| Compound | Space group | System | Theory | Remark | Result |
|---|---|---|---|---|---|
| As substituting for Si at the coincidence interface of B20 CoSi(001) with two sheets of graphene | - | most stable site, one solute atom per 0.77 nm², matched at 4:15 surface cells, rotated by 15°, graphene strained by 0.8% and -3% | r2SCAN+rVV10 | an idealized interface, with no sites tried inside the graphene; r2SCAN probably overstates its magnetism; may not be fully relaxed; the host has moments that may be an artifact; the interface was relaxed in a higher electronic state | shortest As-Co distance from the solute 2.36 Å; shortest As-Si distance from the solute 2.75 Å; shortest As-C distance from the solute 3.21 Å; Bader charge of the As solute -0.26 e; Voronoi volume of the As solute 15.9 Å³ |
| monoclinic ZrO2 | P21/c | Sc on Zr's site next to Sc on Zr's site, charge -1, spin 1/2, about C1 symmetry, nucleus: Sc with 7 O at 2.06 to 2.27 Å, part of the defect, 2.15 Å from the atom with the most spin | PBEsol on HSE06 geometries | not checked against measurements; this charge is never the stable one | quadrupole coupling eQVzz/h of ⁴⁵Sc -5.55 MHz |
| SnS-type monolayer Pb2STe with Pb and S in the upper half and Pb and Te in the lower half | - | geometry optimization started from a polar phase | r2SCAN | not checked against measurements | valence band maximum relative to the vacuum above -4.303 eV; conduction band minimum relative to the vacuum above -2.932 eV |
| Sn-doped InP (F-43m, 6.25% of P sites substituted, 1.2×10²¹ cm⁻³) | - | regular array of uncharged dopant atoms, r2SCAN+rVV10-optimized cell of the undoped host, spin-orbit effects omitted | r2SCAN | not checked against measurements; its carriers are neither clearly free nor bound; the valence band edge is ill-defined | mean energy of the Sn p level in the valence band (above the valence band edge) -0.16 eV; bottom of the Sn p level in the valence band (above the valence band edge) -0.35 eV; top of the Sn p level in the valence band (above the valence band edge) 0.06 eV; filling of the Sn p level in the valence band 100 %; share on Sn of the Sn p level in the valence band 28 % |
| zircon (ZrSiO4) | - | lanthanum–vacancy complex (LaZr–VO), charge 0, spin 1/2, about Cs symmetry, nucleus: Si with 3 O at 1.61 to 1.62 Å, with the most spin | DD-PBE0 on HSE06 geometries | this charge is never the stable one | net spin on the atom (in its Voronoi cell) 0.548 electrons |
| gaseous Nb(SiMe3)Cl4 | - | name: tetrachloro(trimethylsilyl)niobium | B2GP-PLYP-D3(BJ)//ωB97X-D3(BJ) | not checked against measurements | vertical ionization energy 8.72 eV; adiabatic ionization energy (the cation is rearranged) 6.85 eV; vertical electron affinity 2.03 eV; adiabatic electron affinity 2.53 eV; anion vertical detachment energy 2.91 eV |
| a-InGaZnO (In:Ga:Zn = 1:4:1) | - | O atom (bonded to 3 Ga at 1.86 to 1.96 Å), defect-free quenched configuration #5 | LAK on r2SCAN geometries | such values missed their lab check; a learned potential made the glass | quadrupole coupling C_Q of ¹⁷O 5.80 MHz |
| hydroxylated (101) face of α-cristobalite SiO2 with 4.9 OH nm⁻² present as single silanols | - | band of the Si-O stretch of OH bonded to Hf and Si (one mode per cell) at the reacting site after the step Ta-O-H* + HfCl4 → Ta-O-HfCl3* + HCl (earlier: TaCl5 binds at O-H and loses Cl as HCl, then H2O replaces the grafted group's Cl with OH, releasing HCl (four times)), 1.6 nm² per periodic cell | PBEsol | the product may have lower forms | mean length of the stretching bonds 1.667 Å |